Simulation summary

Calculations on ordered Sn0.5Ge0.5S2 in P2/m, monoclinic (applied [010]–[001] shear of +4.5%) with HSE06@PBE yield a computed smallest direct gap of 1.760 eV.

Calculations on YGaN2 in P3m1, trigonal with hybrid DFT (HSE06) yield a computed smallest direct gap of 2.354 eV.